DFT results

Q: What does DFT-LDA give for a (110)-oriented surface of CuInMgPt (F-43m, cubic) (4.5 Å film)?
A: The work function is 3.73 eV.

Q: What does WC give for a (001)-oriented surface of GeNbSc (I4/mmm, tetragonal) (22.2 Å film)?
A: The work function is 2.96 eV.